{"compound": "Cr₂Mo", "space_group": "No. 63", "method": "r²SCAN", "average Mo Bader charge [e]": -0.33, "average Cr Bader charge [e]": 0.16}